First-principles data

crystal	space group	case	functional	remark	calculated band gap [eV]	experimental value
hexagonal Zr6FeZn2	P-62m, #189	-	GGA-PBEsol	-	0.00	-
tetragonal Ni7Cu3Te2	P-4m2, #115	-	GGA-PBE	-	0.00	-
Ra5Ni5F29	P1	-	r2SCAN+U	-	2.04	-
orthorhombic NaCu3S2	Cmme, #67	-	HSE	-	1.39	-
rhombohedral K4HgP2	R-3m, #166	-	HSE	-	1.58	-
hexagonal GST	-	-	HSE	-	0.56	optical gap = 0.5 eV (hexagonal)
tetragonal ordered Rb0.5K1.5O	P-4m2, #115	-	DD-r2SCANH with spin-orbit coupling	-	4.43	-
rhombohedral Na2TmScO4	R-3m, #166	-	r²SCAN	4f levels left out	4.73	-
tetragonal Rh3Be5	I4/mmm, #139	-	GGA-PBE	-	0.00	-
orthorhombic CaFe2O5	Pmmn, #59	-	r²SCAN	-	1.12	-
Hf3Ta2N4	R-3m	no spin	r²SCAN	-	0.00	-
orthorhombic chlorogermane (GeH3Cl)	Cmc21, #36	-	rev-vdW-DF2	-	4.42	-
rhombohedral lutetium oxychloride (LuOCl)	R-3m, #166	-	HSE	-	6.11	-
orthorhombic europium(II) sulfate (EuSO4)	Cmcm, #63	-	r2SCAN+rVV10	-	1.24	-
monoclinic Rb2Ca2O3(O2)5	Pm, #6	-	r²SCAN	-	0.45	-
trigonal copper(II) iodide (CuI2)	P-3m1, #164	-	r2SCAN+rVV10	-	0.00	-
Pr2BeMnO6	R-3	-	r²SCAN	4f levels left out	2.71	-
rhombohedral Bi2ScGaO6	R3, #146	-	HSE	-	4.20	-
rhombohedral ordered MgSe0.2S0.8	R-3m, #166	-	DD-r2SCANH with spin-orbit coupling	-	3.65	-
LiNbN2	C2/c	-	HSE	-	1.20	-
tetragonal Cs2VF6	I4/mmm, #139	-	HSE	-	3.35	-
TmRe	Pm-3m	-	r²SCAN	4f levels left out	0.00	-
CsBaCrF6	F-43m	-	r2SCAN+U	-	4.23	-
tetragonal Li2HgHfF8	I-4, #82	-	r²SCAN	-	4.60	-